DFT results

formula, symmetry, system, functional, remark, me* [m_e]
W₄MoS₆Te₄, #8, "two-dimensional (2D) nanosheet, 2 layers", r2SCAN+D3(BJ), -, 0.62
KLaHfZrO6, Cm, -, mBJ, doubtful, 4.61
Ga₆Al₄As₃NP₆, #5, -, DFT-PBEsol, doubtful, 0.35
ScBiO4, P2/c, -, r2SCAN-L, -, 0.40
Cs₂CuAuCl₆, #139, -, DFT-HSE06, -, 0.79
stannite Ag2CdGeSe4, I-42m, -, r2SCAN+D3(BJ), -, 0.06
NaSr₃Sb₂H, #71, -, DFT-HSE06, -, 0.63
BeZnTe2, Pna21, -, HLE17, -, 0.30